Calculated properties

formula  case  theory  remark  E(+1/0) − E<sub>V</sub> in terms of the 4H-SiC valence band edge [eV]
interstitial O near the interface of SiO2 on 4H-SiC(11-20)  0.8 Å into the amorphous SiO2 from interface 1, bonded to 2 Si at charge +1, bonded to 2 Si at charge -2  HISS  one site in one model; the defect moves or rebonds away from this site; a charge may be bound only by the small cell; the same calculation in HSE06 missed its lab check  0.50